Computed values

At the r2SCAN ΔSCF on r2SCAN+rVV10 geometries level, a C atom (bonded to 2 H, O and C; one of 4 alike) of intact adsorbed Si(OEt)4 on clean m-HfO2(001) (adsorption density 0.95 nm⁻²) (remark: its lab check passed, but had no case like this; the surface is metastable, as it has a lower form; partly dissociated, with a bond stretched by over 18%; at best metastable, as a reacted form is lower) shows a C 1s core ionization energy (relative to the vacuum level of the surface with no adsorbate, calibrated using one experimental peak) of 291.96 eV.